Calculated properties

At the optB88-vdW//r2SCAN+rVV10 level, the reaction O-H* + ZnEt2 → O-ZnEt* + C2H6 (ZnEt2 = diethylzinc) at a full inhibitor layer of butanethiol (bound by BuSH + OH* → C4H9S* + H2O; 3.3 per nm²), less one molecule per cell, on amorphous HfO₂ with 6.7 OH per 100 Å² of surface (1.19 nm² surface unit cell) (remark: not checked against measurements; one patch of a glass that a learned potential made) shows a TS energy relative to separated reactants of -0.18 eV, an E_TS − E_IS, with the adsorbed state as initial state (IS) of 0.61 eV, a change in transition-state energy due to the inhibitor (inhibited − uninhibited, most favorable site on each) of 0.13 eV, a reaction energy from the separated reactants to the adsorbed products of -2.08 eV and a reaction energy including product desorption, relative to the separated reactants of -1.62 eV.
At the optB88-vdW//r2SCAN+rVV10 level, the reaction Ru(cymene)(chd) → Ru(chd)* + cymene* (Ru(cymene)(chd) = (1,3-cyclohexadiene)(p-cymene)ruthenium) at a full inhibitor layer of butanethiol (bound by BuSH → C4H9S* + ½ H2; 5.6 per nm²), less one molecule per cell, on TiN (100), bare (1.78 nm² surface unit cell) (remark: not checked against measurements; a surface atom is drawn up, over an unknown barrier; from a constrained structure, not a true saddle; its electronic state is in doubt; the reference layer relaxed to a lower form) shows a TS energy relative to separated reactants of 5.98 eV, an E_TS − E_IS, with the adsorbed state as initial state (IS) of 6.92 eV and a change in transition-state energy due to the inhibitor (inhibited − uninhibited, most favorable site on each) of 6.36 eV.
According to r2SCAN+rVV10, the reaction Ru(EtCp)2 → C14H17Ru* + H* (by C-H scission; Ru(EtCp)2 = bis(ethylcyclopentadienyl)ruthenium) at a full inhibitor layer of benzenethiol (bound by PhSH → C6H5S* + ½ H2; 1.9 per nm²) on bare Ru(0001) (1.57 nm² cell) (remark: not checked against measurements; the inhibitors move aside, over an unknown barrier) has a TS energy relative to separated reactants of 0.41 eV, an E_TS − E_IS, with the adsorbed state as initial state (IS) of 1.21 eV, a change in transition-state energy due to the inhibitor (inhibited − uninhibited, most favorable site on each) of 2.70 eV and a reaction energy from the separated reactants to the adsorbed products of 0.16 eV.
At the r2SCAN+rVV10 level, the reaction [C6H5N]H* + Hf(NMe2)4 → [C6H5N]Hf(NMe2)3* + HNMe2 (Hf(NMe2)4 = tetrakis(dimethylamido)hafnium) at a full inhibitor layer of aniline (bound by aniline → C6H6N* + ½ H2; 2.7 per nm²), less one molecule per cell, on bare W(110) surface (1.48 nm² surface unit cell) (remark: not checked against measurements) shows a TS energy relative to separated reactants of -0.47 eV, an E_TS − E_IS, with the adsorbed state as initial state (IS) of 0.61 eV, a reaction energy from the separated reactants to the adsorbed products of -1.17 eV and a reaction energy including product desorption, relative to the separated reactants of -1.25 eV.
At the r2SCAN+rVV10 level, the reaction CoCp(CO)2 → Co(C5H5)(CO)* + CO (CoCp(CO)2 = dicarbonyl(cyclopentadienyl)cobalt) at a full inhibitor layer of bis(dimethylamino)dimethylsilane (bound by SiMe2(NMe2)2 + H* → SiC4H12N* + C2H7N; 2.1 per nm²) on amorphous SiO₂ with 4.1 OH per 100 Å² of surface (1.45 nm² surface unit cell) (remark: not checked against measurements; its electronic state is in doubt; one patch of a glass that a learned potential made; the slab has a lower form) shows a TS energy relative to separated reactants of 1.57 eV, an E_TS − E_IS, with the adsorbed state as initial state (IS) of 2.23 eV and a change in transition-state energy due to the inhibitor (inhibited − uninhibited, most favorable site on each) of 0.31 eV.
According to r2SCAN+rVV10, the reaction Ru(tmm)(CO)3 → Ru(tmm)(CO)2* + CO (Ru(tmm)(CO)3 = tricarbonyl(trimethylenemethane)ruthenium) at a full inhibitor layer of butylphosphonic acid (bound by BuPO3H2 + OH* → PC4H10O3* + H2O; 3.8 per nm²) on disordered RuO₂ layer on Ru(0001), with 3.8 OH per nm² (a model of ruthenium's native oxide) (1.57 nm² surface unit cell) (remark: not checked against measurements; from a constrained structure, not a true saddle; one patch of a glass that a learned potential made) has a TS energy relative to separated reactants of 3.26 eV, an E_TS − E_IS, with the adsorbed state as initial state (IS) of 3.98 eV and a change in transition-state energy due to the inhibitor (inhibited − uninhibited, most favorable site on each) of 2.94 eV.
At the optB88-vdW//r2SCAN+rVV10 level, the reaction Ru(chd)(CO)3 → Ru(CO)3* + chd* (Ru(chd)(CO)3 = tricarbonyl(1,3-cyclohexadiene)ruthenium) at a full inhibitor layer of 3-hexyne (bound by hexyne → C6H9* + ½ H2; 2.7 per nm²), less one molecule per cell, on bare Cu(111) surface (1.48 nm² surface unit cell) (remark: not checked against measurements; the inhibitors move aside, over an unknown barrier; the top may be a constrained point on the way into the layer) shows a TS energy relative to separated reactants of -0.42 eV and a change in transition-state energy due to the inhibitor (inhibited − uninhibited, most favorable site on each) of 0.20 eV.
According to r2SCAN+rVV10, the reaction MoCl5 → MoCl4* + Cl* at a full inhibitor layer of FC6H4NH2 (bound by FC6H4NH2 + OH* → C6H5NF* + H2O; 3.6 per nm²) on amorphous Al₂O₃ with 7.2 OH per 100 Å² of surface (1.11 nm² surface unit cell) (remark: not checked against measurements; an unconfirmed saddle; one patch of a glass that a learned potential made; the slab has a lower form) has a TS energy relative to separated reactants of 0.09 eV and a change in transition-state energy due to the inhibitor (inhibited − uninhibited, most favorable site on each) of 1.85 eV.